First-principles data

According to rev-vdW-DF2, HfH(NH)F* dissociation into HfHF* and NH* on the Hf/N-terminated HfN(100) surface has a length of the breaking Hf-N bond in the transition state of 3.47 angstrom, a TS imaginary mode frequency with a frozen slab (absolute value) of 152 cm⁻¹, a net atomic Bader charges summed over the adsorbate in the transition state of -1.29 e and an E_ZPE(TS) − E_ZPE(IS) of -0.05 eV.